Si on As's site in As2Se3 (space group C2/m) (on the 4i site with 6 Se neighbours at a mean 2.68 Å) was studied in hybrid DFT (HSE06) (remark: a less sure level; this method missed its lab check), where its transition level above valence band (+1/0) equals 1.01 eV and its transition level below conduction band (+1/0) equals 0.01 eV.

Within hybrid DFT (HSE06), a tungsten dopant on an indium site in monoclinic InGaZnO₄ (space group P2/m) (with its cations ordered, in its lowest form at each charge) (remark: the supercell may bias an open shell's anisotropy; not checked against measurements) is found to have a slope of the formation energy with tensile biaxial strain in the (001) plane (charge +1, Fermi level at the valence band top) of 104 meV/% and a slope of the formation energy with tensile strain under uniaxial stress along [100] (charge +1, Fermi level at the valence band top) of 9 meV/%.

A carbon dopant on an oxygen site in alpha-Al₂O₃ (space group R3̄c) (in its lowest form at each charge) was studied in DFT (r2SCAN) (remark: not checked against measurements), where its relaxation volume (charge -2, Fermi level at the valence band top) equals 12.1 Å³, its relaxation volume (charge -2, Fermi level at the conduction band bottom) equals -3.8 Å³, its slope of the formation energy with tensile biaxial strain in the (001) plane (charge -2, Fermi level at the valence band top) equals -451 meV/%, its slope of the formation energy with tensile strain under uniaxial stress along [100] (charge -2, Fermi level at the valence band top, minimum over orientations) equals -193 meV/% and its slope of the formation energy with tensile strain under uniaxial stress along [100] (charge -2, Fermi level at the valence band top, maximum over orientations) equals -126 meV/%.

Within r2SCAN ΔSCF, a rhodium dopant on a hafnium site in monoclinic HfO₂ (space group P2₁/c) (charge -1, atom: O with 3 Hf at 2.14 to 2.26 Å and 1 Rh at 2.23 Å, 2.2 Å from the defect) (remark: such values missed their lab check) is found to have a core-level O 1s binding-energy shift (relative to the same site in the perfect crystal) of -0.64 eV, a core-level O 1s binding-energy shift (relative to the mean over O's sites in the perfect crystal) of -0.40 eV, an initial-state part of the O 1s shift (relative to the same site in the perfect crystal) of -0.35 eV and a final-state (screening) part of the O 1s shift (relative to the same site in the perfect crystal) of -0.29 eV.

Within r2SCAN+rVV10, single W adatom on a free-standing pristine 1T-HfS₂ monolayer (at the transition state for passing through) is found to have a deformation energy of the sheet of 4.80 eV.

L10 AgSbTe₂ (r2SCAN structure) was studied in PBEsol + Boltzmann transport with a constant mean free path (remark: not checked against measurements; without dispersion, so weakly bound layers or chains may lie too far apart; the lattice has imaginary phonons at 295 K in one or more functionals), where its transverse orbital magnetoresistance Δρ/ρ (averaged over three axes, with field times mean free path at 100 T nm) equals 5.6 %, its transverse orbital magnetoresistance Δρ/ρ (averaged over three axes, with field times mean free path at 1000 T nm) equals 160 %, its longitudinal orbital magnetoresistance Δρ/ρ (averaged over three axes, with field times mean free path at 100 T nm) equals 2.3 % and its longitudinal orbital magnetoresistance Δρ/ρ (averaged over three axes, with field times mean free path at 1000 T nm) equals 43 %.

Y,Nb-codoped polar orthorhombic ZrO₂ (Pca2₁) with 3.12% Y and 3.12% Nb on the cation sites (stress-free, one quasi-random Zr30YNbO64 cell, uniform polarization reversal with the polar and spacer layers swapping roles) was studied in DFT (LDA) (remark: not checked against measurements), where its energy of the reversed state relative to the start, with the dopants left in place equals 0.0 meV per formula unit and its spontaneous polarization (half the charge switched along c) equals 56.2 μC/cm².

the elementary step C₂H₆* → C₂H₅* + H* at the Co/Si-terminated (110) surface of CoSi₂ was studied in rev-vdW-DF2, where its C-H distance in the transition state (breaking bond) equals 1.69 Å, its magnitude of the transition state's imaginary frequency (rigid slab) equals 811 cm-1, its net Bader charge on the adsorbate in the transition state equals -0.26 e and its zero-point correction to the forward barrier equals -0.11 eV.